First-principles data

When the reaction Ru(dmpd)2 → C14H21Ru* + H* (by C-H scission; Ru(dmpd)2 = bis(2,4-dimethylpentadienyl)ruthenium) at a full inhibitor layer of bis(dimethylamino)dimethylsilane (bound by SiMe2(NMe2)2 → SiC6H17N2* + ½ H2; 1.9 per nm²), less one molecule per cell, on clean Ru(0001) (supercell area of 1.57 nm²) is calculated with optB88-vdW//r²SCAN+rVV10 (remark: not checked against measurements; a spectator ligand has slipped on or left its metal; the inhibitors move aside, over an unknown barrier), the reaction energy before product desorption, relative to the separated reactants is -0.72 eV.
When the reaction O-H* + Zr(NMe2)4 → O-Zr(NMe2)3* + HNMe2 (Zr(NMe2)4 = tetrakis(dimethylamido)zirconium) at a full inhibitor layer of acetic acid (bound by AcOH + OH* → C2H3O2* + H2O; 3.4 per nm²) on amorphous SiO2 with 4.1 OH per nm² (1.45 nm² cell) is calculated with ωB97M-V//r²SCAN+rVV10 (remark: not checked against measurements; one patch of a glass that a learned potential made; the slab has a lower form), the reaction energy before product desorption, relative to the separated reactants is -1.58 eV and the energy of the separated products relative to the separated reactants is -1.28 eV.
We ran r²SCAN+rVV10//rev-vdW-DF2 on the reaction WH(Cp)* → WH* + (Cp)* on W(110) (remark: this method puts whole depositions too far uphill) and found that its reaction energy with each species adsorbed separately is 0.42 eV.
We ran optB88-vdW//r²SCAN+rVV10 on the reaction RuO4 → RuO3* + O* at a full inhibitor layer of trichloro(propyl)silane (bound by Si(nPr)Cl3 → SiC3H7Cl2* + Cl*; 2.0 per nm²), less one molecule per cell, on clean Cu(111) (supercell area of 1.48 nm²) (remark: not checked against measurements; the inhibitors move aside, over an unknown barrier) and found that its reaction energy before product desorption, relative to the separated reactants is -2.22 eV.
When MoHO2Cl* + H* -> MoO2Cl* + H2* on Mo (110) is calculated with r²SCAN+rVV10//rev-vdW-DF2 (remark: this method puts whole depositions too far uphill), the reaction energy with each species adsorbed separately is 0.87 eV.
We ran HSE06-D3(BJ)//r²SCAN+rVV10 on the etch step (*N)2GeF2 + H2O(g) → (*N)GeF2(OH) + *NH (H2O breaking the Ge-N back bond; once the site has reacted with 1 HF; Ge in place of the reacting Si atom; the site also has a dative bond to *NH2) on β-Si3N4(0001) with NH2 and NH coverages of 6.0 and 6.0 nm⁻² (in-plane cell area of 1.50 nm²) (remark: not checked against measurements; other bonds change too) and found that its reaction energy from separated reactants to product at the most favorable site found is -0.48 eV.
When the formation of TiF3* and an adsorbed nitrogen atom from TiNF3* on nitrogen/titanium-terminated TiN(100) is calculated with RPBE//rev-vdW-DF2 (remark: this method puts whole depositions too far uphill), the reaction energy with each species adsorbed separately is 2.61 eV.
We ran rev-vdW-DF2 on the reaction CH2CH2OH* → CH2CHOH* + H* on Pt(111) (remark: not checked against measurements) and found that its reaction energy with each species adsorbed separately is -0.35 eV.
We ran optB88-vdW//rev-vdW-DF2 on the reaction of adsorbed MoO(NH)Cl2 with adsorbed H to produce adsorbed MoO(NH)Cl and HCl on the Mo/N-terminated (001) surface of β-Mo2N (remark: this method puts whole depositions too far uphill) and found that its reaction energy with each species adsorbed separately is 2.26 eV.
We ran RPBE//rev-vdW-DF2 on the elementary step cyclo[C(C)CHCHCHCH]* + O* -> cyclo[C(C)CCHCHCH]* + OH* on the Rh(211) surface (remark: not checked against measurements) and found that its reaction energy with each species adsorbed separately is 0.44 eV.
When the reaction SnH3* → SnH* + H2(g) (elimination from an adsorbed fragment; the group's H leaves with one of its own H atoms) at two bonded surface atoms (Si-SnH3 and Si-H) on otherwise H-terminated Si(110) (surface supercell of 1.25 nm²) is calculated with ωB97M-V//r²SCAN+rVV10 with a CCSD(T) cluster correction (remark: not checked against measurements; the surface rearranged as it relaxed), the reaction energy to the separated products is 0.58 eV, the ΔE(ads. products), pre-desorption reaction energy is 0.48 eV and the desorption energy of the gaseous product is 0.11 eV.
We ran optB88-vdW//rev-vdW-DF2 on the dissociation of adsorbed CHNH2 into adsorbed CHNH and H on Ni(111) (remark: not checked against measurements) and found that its reaction energy with each species adsorbed separately is -0.33 eV.
When the elementary step CH3CH(CH2)NC(CH3)NCH(CH3)CH3* → CH3CH(CH3)NC(CH3)NC(CH2)CH3* + H* at the Co/Si-terminated (100) surface of CoSi is calculated with r²SCAN+rVV10//rev-vdW-DF2 (remark: not checked against measurements; the slab's lower magnetic state isn't used), the reaction energy with each species adsorbed separately is -0.10 eV.
When the reaction Ti(CH3NCH2)(N(CH3)2)Cl2* → Ti(N(CH3)2)Cl2* + CH3NCH2* on Si/Ti-terminated C54-TiSi2(131) (axes a < b < c) is calculated with rev-vdW-DF2 (remark: this method puts whole depositions too far uphill), the reaction energy with each species adsorbed separately is -0.75 eV.
We ran r²SCAN+rVV10//rev-vdW-DF2 on the elementary step CH3CHCH2* → CH3CHCH* + H* at the Al/Ni-terminated (110) surface of NiAl (remark: not checked against measurements) and found that its reaction energy with each species adsorbed separately is -0.08 eV.